* hexagonal CSi [P63/mmc, #194]: LAK (remark: doubtful: it includes the strain energy of another functional's geometry) total energy with respect to the P3m1 structure 912.7 meV atom⁻¹